GGA-PBEsol predicts that a film with its surfaces parallel to the (010) planes of Sc2Ni2Zn (~8 Å thick, indexed on the ordered crystal's axes) has a cell parameter a of 4.056 angstrom, a unit-cell parameter b of 7.404 angstrom, an average nearest-neighbor distance of 2.407 angstrom and a vertical height h between the lowest and highest atoms of 7.039 angstrom.

GAM gives a neutral Au-site vacancy (VAu) (next to 3 Ag and 9 Au) in Au5Ag2 (No. 2) (28-atom simulation cell) a density of electronic states g(E) within roughly 0.4 eV on either side of the Fermi level of 0.265 states/eV per atom.

SevenNet-0 (machine-learned potential) gives an Au-on-Rh substitution (AuRh) (site 2 of 3) in La2Rh4NiAs3 (No. 21) (on 1 of 12 sublattice sites) (remark: doubtful: it relaxed to a cell whose proportions differ from the given one's by over 8%) a substitutional energy of 1.0 eV.

HSE gives a (010)-oriented ordered Bi2Se0.5Te2.5 surface (No. 12) (8.7 Å slab) an ionization energy of 5.2 eV.

r²SCAN gives the (311) surface of ScRh3 (Pm-3m) (5.8 Å film) an average nearest-neighbor distance of 2.631 angstrom, a slab thickness between the outermost nuclei of 4.452 angstrom and a min. internuclear distance of 2.580 angstrom.

SCAN+rVV10 predicts that a neutral Zn-on-Cd antisite (site 2 of 4) in Cd4HgZnTe6 (Cm) (36-atom cell, from the pure elements) (remark: doubtful: it includes the strain energy of another functional's geometry) has an E_form of 0.2 eV.

LDA+SOC gives Hf4Ni3P8 (No. 115) a density of electronic states g(E) within roughly 0.4 eV on either side of the Fermi level of 0.408 states/eV per atom.

r²SCAN gives the (100) surface of KNi2Sb2P2 (Immm) (6.3 Å film) an average nearest-neighbor distance of 2.397 angstrom, a slab thickness between the outermost nuclei of 4.643 angstrom and a min. internuclear distance of 2.103 angstrom.

r2SCAN+SOC predicts that a C-on-B substitution (CB) in BaPt4B4 (No. 87) (on 1 of 12 sublattice sites) has a density of electronic states g(E) within roughly 0.4 eV on either side of the Fermi level of 0.238 states/eV per atom.

HSE predicts that Ru2NiAl2 (I4mm) has a density of electronic states g(E) within roughly 0.2 eV on either side of the Fermi level of 0.643 states/eV per atom.

GGA-PBEsol gives WNiIrCo (No. 40) a cell volume per atom of 12 Å³/atom.

HSEsol gives a neutral Pt vacancy (8-fold site) in La2Pt6Pd2P (Cm) (33-atom cell) a density of electronic states g(E) within roughly 0.4 eV on either side of the Fermi level of 0.374 states/eV per atom.

TM gives a neutral Sb-on-In antisite (site 1 of 3) in In3Au4Sb3Bi2 (Cm) (36-atom cell) a density of electronic states g(E) within roughly 0.4 eV on either side of the Fermi level of 0.387 states/eV per atom.

r2SCAN+rVV10 predicts that a (11-20)-oriented YbZnSn surface (No. 186) (9.2 Å slab) has a γ_surf of 1.3 J m-2.

r2SCAN+D3(BJ) predicts that a Ca-on-vanadium substitution (Ca_V) in Y2VO5 (No. 15) (on 1 of 4 sublattice sites) has a calculated max. energy gap near EF of 2.334 eV and a calculated energy gap between occupied and unoccupied states of 0.372 eV.

HSE12s predicts that the (101) surface of LaAuO (P4/nmm) (7.0 Å film) has an ionization energy of 3.9 eV.

rev-vdW-DF2 gives Li substituting for Hg in Cd3HgS2Se2 (R3m) (1 in 4) (remark: doubtful: it includes the strain energy of another functional's geometry) a substitutional energy of -1.2 eV.

rMS-RPBEl predicts that a neutral S vacancy (site 3 of 3) in Pt2S3 (R-3m) (40-atom cell, Pt-rich) (remark: doubtful: it includes the strain energy of another functional's geometry) has an E_form of 0.9 eV.

OFR2 gives Si substituting for As (site 1 of 2) in SrLaAs2O8 (I-4) (1 in 4) a density of electronic states g(E) within roughly 0.4 eV on either side of the Fermi level of 0.744 states/eV per atom.

r²SCAN gives a (001)-oriented ZrTaC2 surface (No. 129) (9.1 Å slab) (remark: doubtful) a vacuum work function of 3.1 eV.

HSE predicts that a Ta-on-Pt substitution (TaPt) in moncheite (PtTe2) (on 1 of 9 sublattice sites) (remark: doubtful: it relaxed to a cell whose proportions differ from the given one's by over 8%) has a density of electronic states g(E) within roughly 0.4 eV on either side of the Fermi level of 0.282 states/eV per atom.

r2SCAN+D3(BJ) gives a Pd-on-Mg substitution (PdMg) in MgSiO3 post-perovskite (on 1 of 12 sublattice sites) a substitutional energy of 7.2 eV.

HSE gives a neutral Pd-site vacancy (VPd) in ZrPtPdIn (No. 216) (32-atom simulation cell) a density of electronic states g(E) within roughly 0.4 eV on either side of the Fermi level of 0.474 states/eV per atom.

HSE predicts that Ga substituting for N in AgBC4N4 (P-43m) (1 in 16) has a substitutional energy of 3.8 eV.